{"compound": "Y₂CuZnAs₂O₂", "space_group": "#115", "system": "biaxial ε∥ = +2.4%, (110) plane", "method": "r²SCAN+D3(BJ)", "density of states within about 0.2 eV of the Fermi energy [states/eV per atom]": 0.173, "strain-induced change in total energy [meV/atom]": 9.196, "avg. in-plane stress (+ = tension) [GPa]": 3.578}
{"compound": "Mo", "space_group": "Cccm", "method": "r²SCAN+SOC", "density of states within about 0.2 eV of the Fermi energy [states/eV per atom]": 1.020}